Computed values

Q: What does harmonic transition-state theory on r2SCAN+rVV10//rev-vdW-DF2 give for SiHF2* → SiF2* + H* on Mo(321) (remark: the same calculation in rev-vdW-DF2 missed its lab check on barriers)?
A: The log10 of the forward rate coefficient in s⁻¹ at 200 °C is 12.1, the log10 of the forward rate coefficient in s⁻¹ at 300 °C is 12.3, the log10 of the forward rate coefficient in s⁻¹ at 400 °C is 12.5 and the lg(k_rev/s⁻¹) at 300 °C, site-normalised, unit coverages is 9.3.

Q: What does r2SCAN ΔSCF on r2SCAN+rVV10 geometries give for an F atom (bonded to Rh of the surface; one of 2 alike) of reacted SF6 (split into F3S (on Rh) and 3 × F (on Rh)) on clean Rh(111) (areal coverage of 1.01 per square nanometer) (remark: its lab check passed, but had no case like this; other products may be lower)?
A: The F 1s core-level binding energy relative to E_F (calibrated against one experimental peak) is 682.85 eV.